PBEsol on r2SCAN geometries gives substitutional Ir (Ir_Ti) in titanium (#194) (remark: not checked against measurements) an Ir defect formation energy (reference: elemental bulk Ir) of -1.17 eV.
r2SCAN meta-GGA predicts that Sn on C's site in Ti2AlC (P63/mmc) (remark: not checked against measurements) has a Sn impurity formation energy, referenced to bulk Sn and diamond of 7.49 eV.
DD-PBE0 on r2SCAN geometries predicts that an extra La atom in borosilicate glass with four B to 15 Si (charge +1, Fermi level at mid-gap, mean over cells' lowest sites) (remark: not checked against measurements; the glass is a bond-switching model) has an incorporation energy relative to an isolated La atom of -5.49 eV.
optB86b-vdW on r2SCAN geometries gives Os at the C position (Os_C) in vanadium aluminum carbide (#194) (remark: not checked against measurements) an Os impurity formation energy, referenced to bulk Os and diamond of 6.19 eV.
optB86b-vdW on r2SCAN geometries predicts that Bi at the N position (Bi_N) in tantalum nitride (#189) (rich limits set by the pure elements or spontaneous vacancies, ignoring other compounds) (remark: not checked against measurements; may not be converged with the cell's size) has a heat of solution of bulk bismuth at the Ta-rich limit of 10.13 eV and a heat of solution of bulk bismuth at the N-rich limit of 12.81 eV.
PBEsol on r2SCAN geometries predicts that Bi on Ti's site in TiSi (Pnma) (remark: not checked against measurements) has a dissolution energy of Bi with elemental bulk Bi and Ti as reference states of 5.62 eV.
optB86b-vdW on r2SCAN geometries predicts that Zn at the Ir position (Zn_Ir) in IrAl (#221) (remark: not checked against measurements) has a dissolution energy of Zn with elemental bulk Zn and Ir as reference states of 1.91 eV.
HSE06 on r2SCAN geometries predicts that an extra Ga atom in amorphous SiO₂ with one OH group per six Si (charge 0, mean over cells' lowest sites) (remark: not checked against measurements; the glass is a bond-switching model) has an incorporation energy relative to an isolated Ga atom of -0.66 eV.
optB86b-vdW on r2SCAN geometries gives Bi at the C position (Bi_C) in titanium carbide (#225) (rich limits set by the pure elements or spontaneous vacancies, ignoring other compounds) (remark: not checked against measurements) a heat of solution of bulk bismuth at the Ti-rich limit of 7.15 eV and a heat of solution of bulk bismuth at the C-rich limit of 8.01 eV.
r2SCAN+rVV10 on rescaled r2SCAN geometries predicts that B in an interstitial position (Bᵢ) in hafnium (#194) (most stable site, B next to 6 Hf, B taken from α-rhombohedral B) (remark: the same calculation in r2SCAN missed its lab check on heats of solution) has a dissolution energy neglecting zero-point vibrations of -0.63 eV.
HSE06 on r2SCAN geometries predicts that an isolated La atom dissolved in a-SiOₓ of composition x = 1.75 (charge 0, mean over cells' lowest sites) (remark: not checked against measurements; the glass is a bond-switching model) has an incorporation energy relative to an isolated La atom of -3.26 eV.
PBEsol on r2SCAN geometries predicts that an extra Ge atom in amorphous Mo2C (relaxed from the largest voids, mean over sites) (remark: not checked against measurements; a learned potential made the glass) has a formation energy in the Ge-rich limit (bulk Ge reference) of 0.93 eV.
PBEsol on r2SCAN geometries gives Sb at the Si position (Sb_Si) in dinickel silicide (#62) (rich limits set by the pure elements or spontaneous vacancies, ignoring other compounds) (remark: not checked against measurements) a heat of solution of bulk antimony at the Ni-rich limit of 0.33 eV and a heat of solution of bulk antimony at the Si-rich limit of 2.20 eV.
optB86b-vdW on r2SCAN geometries predicts that Ni on Al's site in PtAl2 (Fm-3m) (rich limits set by the pure elements or spontaneous vacancies, ignoring other compounds) (remark: not checked against measurements) has a heat of solution of bulk nickel at the Pt-rich limit of 0.07 eV and a heat of solution of bulk nickel at the Al-rich limit of 1.39 eV.
r2SCAN meta-GGA gives Ru at the Mo position (Ru_Mo) in trimolybdenum silicide (#223) (rich limits set by the pure elements or spontaneous vacancies, ignoring other compounds) (remark: not checked against measurements) a heat of solution of bulk ruthenium at the Mo-rich limit of 0.53 eV and a heat of solution of bulk ruthenium at the Si-rich limit of 0.09 eV.
optB86b-vdW on r2SCAN geometries gives Fe on Si's site in MoSi2 (I4/mmm) (rich limits set by the pure elements or spontaneous vacancies, ignoring other compounds) (remark: not checked against measurements; may not be converged with the cell's size) a heat of solution of bulk iron at the Mo-rich limit of 1.31 eV and a heat of solution of bulk iron at the Si-rich limit of 2.00 eV.
optB86b-vdW on r2SCAN geometries gives Ru at the Si position (Ru_Si) in iridium monosilicide (#62) (remark: not checked against measurements) a dissolution energy of Ru with elemental bulk Ru and Si as reference states of 3.43 eV.
r2SCAN+rVV10 predicts that one Kr atom in vitreous Nb₂O₅ (at one cell's lowest site, centred 2.72 Å from the nearest atom of the undisturbed glass, closest contact Kr to O 2.92 Å) (remark: not checked against measurements; a learned potential made the glass) has a dissolution energy (referenced to the free gas, negative if favorable) of 0.30 eV and an E_sol(with ZPE) − E_sol(without ZPE) of 0.02 eV.
r2SCAN+rVV10 on r2SCAN geometries gives an extra Y atom in porous organosilicate glass (SiCOH) with two methyl groups to three Si (charge +2, Fermi level at mid-gap, mean over cells' lowest sites) (remark: not checked against measurements; the glass is a bond-switching model) a formation energy in the Y-rich limit (bulk Y reference) of 0.89 eV and an incorporation energy relative to an isolated Y atom of -3.44 eV.
r2SCAN meta-GGA predicts that Bi at the Si position (Bi_Si) in titanium disilicide (#63) (the lowest of the inequivalent sites) (remark: not checked against measurements) has a dissolution energy of Bi with elemental bulk Bi and Si as reference states of 3.01 eV.
HSE06 on r2SCAN geometries predicts that an extra Ag atom in amorphous SiO2 of ordinary density, built by bond switching (charge 0, mean over cells' lowest sites) (remark: not checked against measurements; the glass is a bond-switching model) has an incorporation energy relative to an isolated Ag atom of 0.06 eV.
RPBE on rescaled r2SCAN geometries predicts that He trapped at a vacancy of O in IrO2 (P42/mnm) (He next to 5 O and 2 Ir, including the vacancy's formation, He taken from He gas, removed O referred to the pure element) (remark: not checked against measurements) has a dissolution energy neglecting zero-point vibrations of 4.91 eV and a ZPE-corrected solution energy (ZPE from r2SCAN) of 5.01 eV.
PBEsol on r2SCAN geometries gives Rh in an interstitial position (Rhᵢ) in Ta₅N₆ (#193) (remark: not checked against measurements) a Rh defect formation energy (reference: elemental bulk Rh) of 4.05 eV.
r2SCAN+rVV10 predicts that one H2O molecule in amorphous MgSiO3 (at one cell's lowest site, centred 2.52 Å from the nearest atom of the undisturbed glass, closest contact H to O 1.73 Å) (remark: not checked against measurements; a learned potential made the glass; for the intact gas, which may also react with the glass) has a dissolution energy (referenced to the free gas, negative if favorable) of -1.45 eV and an E_sol(with ZPE) − E_sol(without ZPE) of 0.13 eV.
r2SCAN meta-GGA predicts that an additional rhodium atom in the amorphous Nb₂O₅ matrix (charge +2, Fermi level at mid-gap, mean over cells' lowest sites) (remark: not checked against measurements; a learned potential made the glass) has a formation energy in the Rh-rich limit (bulk Rh reference) of 0.31 eV and an incorporation energy relative to an isolated Rh atom of -5.10 eV.
PBEsol on r2SCAN geometries predicts that Pd in an interstitial position (Pdᵢ) in titanium silicon carbide (#194) (remark: not checked against measurements) has a Pd defect formation energy (reference: elemental bulk Pd) of 0.51 eV.
HSE06 on r2SCAN geometries gives an isolated Co atom dissolved in a-SiOₓ of composition x = 1.75 (charge +3, Fermi level at mid-gap, mean over cells' lowest sites) (remark: not checked against measurements; the glass is a bond-switching model; charge or spin leaves the guest in some cells) an incorporation energy relative to an isolated Co atom of 4.28 eV.
r2SCAN meta-GGA predicts that Ca at the Al position (Ca_Al) in Ti₂AlN (#194) (remark: not checked against measurements) has a dissolution energy of Ca with elemental bulk Ca and Al as reference states of 3.02 eV.
RPBE on r2SCAN geometries gives Rh at the Si position (Rh_Si) in zirconium disilicide (#63) (the lowest of the inequivalent sites) (remark: not checked against measurements) a dissolution energy of Rh with elemental bulk Rh and Si as reference states of -0.45 eV.
HSE06 on r2SCAN geometries gives an additional indium atom in the amorphous TiO₂ matrix (charge +3, Fermi level at mid-gap, mean over cells' lowest sites) (remark: not checked against measurements; a learned potential made the glass) an incorporation energy relative to an isolated In atom of -5.72 eV.
r2SCAN meta-GGA gives Cr on Si's site in RhSi (Pnma) (remark: not checked against measurements) a dissolution energy of Cr with elemental bulk Cr and Si as reference states of 2.77 eV.
r2SCAN meta-GGA gives W on Nb's site in NbSi2 (P6222) (remark: not checked against measurements) a dissolution energy of W with elemental bulk W and Nb as reference states of 0.89 eV.